RPBE run on Au4CuAgSn6 in #156 (remark: doubtful: it includes the strain energy of another functional's geometry) finished: ΔE_mix vs. P-6m2 Au2CuSn3 and P-6m2 Au2AgSn3 = 0.716 meV atom⁻¹
GGA-PBEsol run on O3-sodium cobalt oxide, neutral vacant oxygen site, relative to the pure elements, supercell of 28 atoms finished: formation enthalpy = 3.59 eV